## amorphous InGaZnO4, O atom (bonded to 1 In, 1 Ga and 1 Zn at 1.84 to 2.05 Å), defect-free, quenched sample 3
LAK on r²SCAN geometries results
remark: such values missed their lab check; a learned potential made the glass
C_Q (e²qQ/h) of ¹⁷O: 4.91 MHz